Calculated properties

compound	space group	theory	result
LaAs2P3	P21/m	r2SCAN	nearest-neighbour spacing d(P–P) 2.22 Å; As–P nearest-neighbor distance 2.30 Å; La–P nearest-neighbor distance 3.01 Å
Br6 Cs2 Tc1	Fm3̄m	r2SCAN+rVV10	Tc–Br nearest-neighbor distance 2.53 Å; Cs–Br nearest-neighbor distance 3.76 Å
Mg1 Te1	I4/m	r2SCAN+rVV10	Mg–Te nearest-neighbor distance 2.75 Å
BaTiO3	C2/m	r2SCAN	Ti–O nearest-neighbor distance 1.78 Å; Ba–O nearest-neighbor distance 2.64 Å
Al1 Nb1 Ru2	P4/mmm	r2SCAN	Ru–Al nearest-neighbor distance 2.66 Å; Ru–Nb nearest-neighbor distance 2.66 Å
Mg4 Rh5 Sn1	P4/mmm	r2SCAN	Mg–Rh nearest-neighbor distance 2.66 Å; Rh–Sn nearest-neighbor distance 2.70 Å
Al15 Pt6 Sc2	Cmcm	r2SCAN	Pt–Al nearest-neighbor distance 2.47 Å; Sc–Al nearest-neighbor distance 3.00 Å
Cs3LaF6	C2/m	r2SCAN	La–F nearest-neighbor distance 2.33 Å; Cs–F nearest-neighbor distance 2.91 Å
CaYMgIn	F-43m	r2SCAN	Ca–In nearest-neighbor distance 3.30 Å; Ca–Mg nearest-neighbor distance 3.30 Å; Y–Mg nearest-neighbor distance 3.30 Å
PaTl3Po4	Cmmm	r2SCAN+rVV10	Pa–Po nearest-neighbor distance 3.02 Å; Tl–Po nearest-neighbor distance 3.36 Å
Ni7 Sc2	P6₃/mmc	r2SCAN	nearest-neighbour spacing d(Ni–Ni) 2.36 Å; Sc–Ni nearest-neighbor distance 2.70 Å
CmSeCl	Pnma	r2SCAN	dNN(Cm–Cl) 2.86 Å; dNN(Cm–Se) 3.00 Å